Simulation summary

According to r2SCAN+rVV10 with HSE06 band edges, the Te_Sb defect in cubic K3Sb (in the growth that favours it most) has a defect formation energy ΔH_D,q (q = +1, E_F = E_V) of -0.78 eV and a defect formation energy ΔH_D,q (q = 0, E_F = E_V) of 0.67 eV.